Simulation summary

Crystal, Method, Length of the newly formed Mn–P bond in the first product [Å], Mayer's bond order for the new manganese-phosphorus bond in the first-listed product, Charge on Mn in the first product from Hirshfeld population analysis [e], d(H–C) of the new bond in the second product [Å], Mayer bond order of the new H-C bond in the second product
gas-phase protolysis MnCp2 + PH3 → Mn(PH2)Cp + CpH, ωB97X-D3(BJ), 2.40, 1.00, 0.36, 1.11, 0.92